First-principles data

V2H in P42/mnm
functional: r2SCAN
crystallographic density Dx: 5.94 g/cc
decomposition energy (negative if stable): 66 meV/atom
crystal binding energy relative to isolated atoms: 4.02 eV per atom
DOS at the Fermi level: 0.63 per eV per atom

GdNiAl in P-62m
functional: r2SCAN
crystallographic density Dx: 7.35 g/cc
crystal binding energy relative to isolated atoms: 4.63 eV per atom
DOS at the Fermi level: 0.61 per eV per atom

NiPd2Pt in I4/mmm
functional: PBE
crystallographic density Dx: 13.42 g/cc
decomposition energy (negative if stable): 43 meV/atom
crystal binding energy relative to isolated atoms: 4.43 eV per atom
DOS at the Fermi level: 1.50 per eV per atom

LaCu3Cr4O12 in Im-3
functional: r2SCAN+U
crystallographic density Dx: 6.18 g/cc
decomposition energy (negative if stable): -26 meV/atom